Calculated properties

We ran DFT (PBE) on YLu₃O₆ (R3) (remark: doubtful: it includes the strain energy of another functional's geometry) and found that its energy of mixing from Y2O3 and Lu2O3 in the R-3c structure is -0.219 meV/atom.